Computed values

* PbCuO2 [P-3m1]: r²SCAN+U+rVV10, by a search for non-collinear orders total magnetization from a noncollinear calculation 0.00 μB per formula unit
* LiMoO2 [I41/amd]: r²SCAN+U, by a search for non-collinear orders total magnetization from a noncollinear calculation 0.00 μB per formula unit